Computed values

At the r2SCAN+U level, ZnCu3Si4O12 [#31] shows a calculated band gap of 2.6 eV. According to HSE06, actinium iron oxide (AcFeO3) [#74] has a calculated least direct gap of 3.75 eV. At the r2SCAN+U level, cobalt zirconium oxide (Co3ZrO5) [#8] shows a calculated band gap of 3.0 eV. At the r²SCAN level, the (01-18) surface plane of In2BaGe6As2 [#166] shows a surface energy of 0.8 J/m2. According to r²SCAN, InSi6 [Cmmm] has a volume of 21 Å³/atom. According to r²SCAN, ordered Sc0.75In0.25N [#65] has a density of 5.42 g/cm³ and a cohesive energy of 5.79 eV/atom. At the r2SCAN with independent particles and HSE06's gap level, corundum-type Nb2Mg4O9 (gap: HSE06, wavelength: 589, thickness: 500) shows a spread of the onset of absorption between polarisations of 0.37 eV, an absorption coefficient at 589 nm of 0.00 per μm, a limiting solar efficiency of a film 500 nm thick of 0.0 %, an electronic permittivity by independent particles of 3.85 and a Abbe number of 35.9. At the r2SCAN+rVV10 level, titanium vanadium molybdenum selenide (TiVMoSe5) [#11] shows a formation energy of -1.0 eV/atom. At the r²SCAN level, NaMoRe2O6 [P1] shows a formation energy of -1.8 eV/atom. At the r2SCAN+U level, the (211) surface plane of zinc molybdenum oxide (ZnMo2O4) [#227] (remark: may be polar) shows a surface energy of 1.7 J/m2. According to r2SCAN+rVV10, silver scandium zirconium telluride (Ag3ScZrTe5) [#62] has a formation energy of -0.7 eV/atom. At the r²SCAN level, Al2Fe2Mn2MoTa [#166] shows a formation energy of -0.2 eV/atom. According to HSE06, calcium vanadium rhenium oxide (CaV6Re4O24) [#148] has a largest atomic moment of 1.29 μB, a magnetisation of 0.00 T and a lead of parallel spins over the best other order of -79 meV per magnetic atom. At the r2SCAN+U level, neodymium copper oxide (Nd2Cu2O5) [#55] shows a density of 7.61 g/cm³ and an energy above competing phases of 32 meV/atom. At the r2SCAN+rVV10 level, the (100) surface plane of cesium strontium cadmium iodide (Cs2SrCdI6) [#14] shows an ionization potential of 6.1 eV. At the r²SCAN level, beryllium indium oxide (Be3In2O4) [#35] shows a magnetic moment of 0.0 μB/atom. According to r²SCAN, tantalum nitride (TaN2) [#12] has a density of 8.53 g/cm³, an energy above competing phases of 83 meV/atom, a cohesive energy of 6.90 eV/atom and a states at Fermi level of 0.12 per eV per atom. At the r2SCAN+rVV10 level, neodymium palladium antimonide (Nd2Pd3Sb4) [#99] shows a volume of 23 Å³/atom. According to r2SCAN+U, SrCoO2F [P-1] has a calculated band gap of 2.9 eV. According to r²SCAN, intermetallic MgPdCu [#40] has a volume of 14 Å³/atom. According to r²SCAN, gallium tin oxide (Ga2Sn2O5) [#60] has a magnetic moment of 0.0 μB/atom. At the HSEsol level, lanthanum nickel antimonide (LaNiSb) [#216] shows a calculated least direct gap of 1.38 eV, a calculated band gap with spin-orbit coupling of 0.62 eV, a density of 7.65 g/cm³ and an energy above competing phases of 17 meV/atom. At the the relaxation of a second structure type (r2SCAN) level, wurtzite LiBr [P63mc] shows a calculated change of the functional's gap to the rock-salt form of 0.23 eV and a change of volume to the rock-salt form of -17.8 %. According to spin-polarised G₀W₀@r2SCAN, sodium ruthenium oxide (NaRuO3) [#62] (start: r²SCAN) has a margin from the conduction edge up to the lowest empty d level by G0W0 from r2SCAN of 0.00 eV.